Calculations on NiTe2O6F2 (P-3) with r2SCAN+rVV10 yield an energy of formation of -1.2 eV per atom. With MACE-MPA-0 (machine-learned potential), we obtain for monoclinic Ta₈NbV₅ (Pm, No. 6) (-2% uniaxial strain along [100]) a volume of 16 Å³ per atom.